Calculated properties

SnSi5 (P3m1) / GFN1-xTB (tight binding) / bulk modulus K 76 GPa
Ti3Co3Ge2Si (P-6), [11-20], [1-100] shear strain component = +3% / DFT (PBEsol) / average nearest-neighbor distance 2.393 angstrom / d_min(Co–first shell) 2.274 angstrom / maximum distance from Co to its first-shell neighbors 2.724 angstrom
Ni4AgZn5 (P4/mmm), uniaxial [110] strain of +1.5%, laterally clamped / DFT (PBE) / average nearest-neighbor distance 2.542 angstrom / d_min(Ag–first shell) 2.761 angstrom / maximum distance from Ag to its first-shell neighbors 2.894 angstrom
NbMoIr6 (P-6m2), P = 2.5 GPa / DFT (PBE) / D(E) averaged from about 0.2 eV below to about 0.2 eV above E_F 0.462 states/eV per atom
hexagonal La2O3 (P-3m1) / GW (G₀W₀@PBE) / theoretical energy band gap 5.37 eV [experiment: band gap = 6.0 eV]
Hf6AlSiC4 (P-6m2) / MACE-MPA-0 (machine-learned potential) / frequency of the lowest Γ-point optical mode (negative values denote imaginary frequencies) 45.60 cm^-1
BiTeI, sheet, +2% biaxial strain in its plane / r2SCAN meta-GGA (remark: doubtful) / electron affinity 4.66 eV
Al2Cu (P-3m1), -1.2% biaxial strain in the (0001) plane / DFT (PBE) / D(E) averaged from about 0.2 eV below to about 0.2 eV above E_F 0.225 states/eV per atom / mean Fermi speed 10.82 10⁵ m/s / average in-plane stress (σ_xx + σ_yy)/2 (tensile > 0) -2.378 GPa
Zn3S2Se (P3m1) / DFT-LDA (remark: without LO-TO splitting) / top zone-centre optical mode 350 cm^-1
Co3PtSi4 (R3), +3.38% shear strain between [11-20] and [0001] / GFN1-xTB (tight binding) / strain energy E_s 2.681 meV/atom / τ 1.975 GPa
SnO2 (Fd-3m) / HSE06 hybrid DFT / theoretical direct gap E_g,dir 3.672 eV [experiment: SnO2 (rutile, P42/mnm): band gap = 3.5 eV]
BaSrHf2O6 (Fm-3m) / r2SCAN meta-GGA / m_e* 0.49 m0
Mo4S7Se (Pm), +0.75% uniaxial strain along [010] / HSE06@PBE / theoretical energy band gap 1.22 eV
W3Mo (R-3m), +3.6% biaxial strain in the (11-20) plane, other dimensions held / r2SCAN meta-GGA / average nearest-neighbor distance 2.776 angstrom / d_min(Mo–first shell) 2.776 angstrom / maximum distance from Mo to its first-shell neighbors 2.849 angstrom
GeHf3C3Sn (R3m) / PET-OMAD-S (machine-learned potential) (remark: without LO-TO splitting) / top zone-centre optical mode 712 cm^-1
Cu2InGaO4 (P-3m1), +1.5% shear strain between [11-20] and [1-100] / DFT (PBEsol) / strain energy E_s 0.439 meV/atom / τ 0.763 GPa